{"compound": "orthorhombic Co5 Cu3", "space_group": "Fmm2", "method": "MEAM (force field)", "G_H [GPa]": 70.01, "isotropic Young's modulus in the Voigt–Reuss–Hill (VRH) scheme [GPa]": 187.3}
{"compound": "rock-salt barium selenide", "method": "MACE-MPA-0+D3(BJ) (machine-learned potential)", "G_H [GPa]": 24.70, "isotropic Young's modulus in the Voigt–Reuss–Hill (VRH) scheme [GPa]": 62.34, "C11 [GPa]": 96.31, "C12 [GPa]": 17.28, "C44 [GPa]": 17.87, "polycrystalline Poisson's ratio ν (Hill average)": 0.262}
{"compound": "ZnAl2S4", "space_group": "Fd-3m", "method": "PBEsol", "G_H [GPa]": 47.40, "isotropic Young's modulus in the Voigt–Reuss–Hill (VRH) scheme [GPa]": 121.6, "C11 [GPa]": 130.9, "C12 [GPa]": 74.30, "C44 [GPa]": 66.92}
{"compound": "LiBeP", "space_group": "P4/nmm", "method": "WC", "G_H [GPa]": 47.47, "isotropic Young's modulus in the Voigt–Reuss–Hill (VRH) scheme [GPa]": 114.8, "C11 [GPa]": 180.6, "C12 [GPa]": 7.99, "C13 [GPa]": 24.05}
{"compound": "Mg2CdZn2O5", "space_group": "R3m", "method": "MACE-MPA-0 (machine-learned potential)", "G_H [GPa]": 36.63, "isotropic Young's modulus in the Voigt–Reuss–Hill (VRH) scheme [GPa]": 98.54, "C11 [GPa]": 166.9, "C12 [GPa]": 76.14, "C13 [GPa]": 67.88, "C33 [GPa]": 196.7}
{"compound": "zinc-blende SiGe", "space_group": "F-43m", "method": "PBEsol", "G_H [GPa]": 56.32, "isotropic Young's modulus in the Voigt–Reuss–Hill (VRH) scheme [GPa]": 137.4, "relative energy E_rel (reference: Cm structure) [meV atom⁻¹]": 8.69}
{"compound": "trigonal Cd3 S1 Se1 Te1", "space_group": "P3m1", "method": "Stillinger-Weber (force field)", "G_H [GPa]": 27.50, "isotropic Young's modulus in the Voigt–Reuss–Hill (VRH) scheme [GPa]": 69.72, "C11 [GPa]": 85.93, "C12 [GPa]": 31.06, "C13 [GPa]": 30.03, "C33 [GPa]": 96.82}
{"compound": "rhombohedral Cr2 Hf3 N5", "space_group": "R-3m", "method": "MACE-MPA-0 (machine-learned potential)", "G_H [GPa]": 101.4, "isotropic Young's modulus in the Voigt–Reuss–Hill (VRH) scheme [GPa]": 266.3, "C11 [GPa]": 392.4, "C12 [GPa]": 177.3, "C13 [GPa]": 159.8, "C33 [GPa]": 360.6}